First-principles data

## PdTa4 (P-1)
PBEsol results
calculated band-gap energy: 0.00 eV